With r2SCAN meta-GGA, we obtain for an ordered alloy with Sc on 1 of 16 W sites in W [Im-3m] (neutral W15Sc cell of symmetry Pm-3m, in tension along [100], other stresses relaxed) a bond length d of the most stretched W–W pair at a tensile strain of 12.5% of 3.664 Å, a bond length d of the most stretched W–W pair at a tensile strain of 15% of 3.768 Å, a bond length d of the most stretched W–W pair at a tensile strain of 17.5% of 3.878 Å and a bond length d of the most stretched W–W pair at a tensile strain of 20% of 4.002 Å.